Computed values

Crystal	Space group	System	Method	Local magnetic moment on Mo [Bohr magnetons]
Rh	Fm3̄m	Mo impurity on the (111) surface, surface: vicinal (332) (unreconstructed), step: B (close-packed, triangular microfacet), terrace width: 12.3 Å, coverage: 1 Mo/8.0 Å of step, configuration: step-attached adatom	RPBE on rescaled PBEsol geometries	0.0